## (001)-oriented monoclinic ZrO₂ after surface hydroxylation (7.5 × 10¹⁴ OH/cm² in bridging sites), surface O atom (bonded to H and 2 Zr, and to Al of the adsorbate; level with the adsorbate-free surface's top heavy atom) beside the adsorbed product of the step O-H* + AlMe2(OiPr) → O-AlMe(OiPr)* + CH4, coverage 0.93 per nm²
r2SCAN+rVV10 results
remark: the product may have lower forms
bond length d(O-H): 0.96 Å
shortest O–Zr bond length: 2.18 Å
d_max(O–Zr): 2.30 Å
surface–adsorbate O–Al bond length: 2.10 Å

## SiO₂ (amorphous, 4.1 surface OH per nm²), surface O atom (bonded to H and Si, and to Mg of the adsorbate; 0.4 Å below the adsorbate-free surface's top heavy atom; one of 2 alike) beside intact adsorbed MgCp2, coverage 0.69 per nm²
r2SCAN+rVV10 results
remark: one small patch, and a learned potential made the glass; the surface is metastable, as it has a lower form; partly dissociated, with a bond stretched by over 18%
bond length d(O-H): 1.00 Å
bond length d(O-Si): 1.64 Å
surface–adsorbate O–Mg bond length: 2.09 Å

## OH/H-terminated AlN(101̄0) (one OH on each top-layer Al, one H on each top-layer N), surface O atom (bonded to H and Al, and to Si of the adsorbate; donating an H bond to O; level with the adsorbate-free surface's top heavy atom; one of 2 alike) beside intact adsorbed SiCl4, coverage 1.08 per nm²
r2SCAN+rVV10 results
remark: the surface is metastable, as it has a lower form; at best metastable, as a reacted form is lower
bond length d(O-H): 0.98 Å
bond length d(O-Al): 1.80 Å
surface–adsorbate O–Si bond length: 1.89 Å
H···A contact length of the donated hydrogen bond (A = O): 2.13 Å

## pristine GaN (101̄0) facet, O atom (bonded to H and C, and to Ga of the surface; donating an H bond to N) of intact adsorbed iPrOH, coverage 1.01 per nm²
r2SCAN+rVV10 results
remark: at best metastable, as a reacted form is lower
bond length d(O-H): 1.08 Å
bond length d(O-C): 1.46 Å
distance from adsorbate O to the bonded surface Ga atom: 1.99 Å
H···A contact length of the donated hydrogen bond (A = N): 1.53 Å
z coordinate relative to the highest non-hydrogen atom of the slab without adsorbate: 1.5 Å

## fluorinated wurtzite ZnO(101̄0) (F coverage 11.9 nm⁻²), O atom (bonded to H and C, and to Zn of the surface; donating an H bond to O) of intact adsorbed MeOH, coverage 0.75 per nm²
r2SCAN+rVV10 results
remark: the surface is metastable, as it has a lower form
bond length d(O-H): 1.00 Å
bond length d(O-C): 1.44 Å
distance from adsorbate O to the bonded surface Zn atom: 2.02 Å
H···A contact length of the donated hydrogen bond (A = O): 1.61 Å
z coordinate relative to the highest non-hydrogen atom of the slab without adsorbate: 0.0 Å

## (001)-oriented monoclinic HfO₂ after surface hydroxylation (7.6 × 10¹⁴ OH/cm² in bridging sites), surface O atom (bonded to H and 2 Hf, and to Hf of the adsorbate; 0.2 Å above the adsorbate-free surface's top heavy atom) beside intact adsorbed HfCp(NMe2)3, coverage 0.95 per nm²
r2SCAN+rVV10 results
remark: partly dissociated, with a bond stretched by over 18%; at best metastable, as a reacted form is lower
bond length d(O-H): 0.97 Å
shortest O–Hf bond length: 2.26 Å
d_max(O–Hf): 2.30 Å
surface–adsorbate O–Hf bond length: 2.41 Å

## clean (100) surface of germanium with p(2×2) ordering of buckled dimers, O atom (bonded to H and C) of intact adsorbed CF3COOH, coverage 0.78 per nm²
r2SCAN+rVV10 results
bond length d(O-H): 0.97 Å
bond length d(O-C): 1.40 Å
z coordinate relative to the highest non-hydrogen atom of the slab without adsorbate: 1.7 Å